TM predicts that Ga_Al (site 1 of 2) in Ti3TaAl4 intermetallic in C2/m, No. 12 (1-in-16 replacement) (remark: doubtful: the cell isn't fully relaxed) has a substitution energy of -0.24 eV.
SevenNet-0 (machine-learned potential) predicts that Ir3Zn2Ga intermetallic in Cmmm, No. 65 has an energy of formation of -0.28 eV/atom.
PET-OMAD-S (machine-learned potential) gives ordered Mg0.4Cd0.2Zn0.4Te in I-4m2, No. 119 (remark: without LO-TO splitting) a top optical phonon of 289 cm-1.
HSE06 predicts that v_Pd^{×} in yttrium palladium selenide Y7Pd2Se2 in Imm2, No. 44 (33-atom cell, chemical potentials of the pure elements) (remark: doubtful: it includes the strain energy of another functional's geometry) has a defect formation energy of 2.96 eV.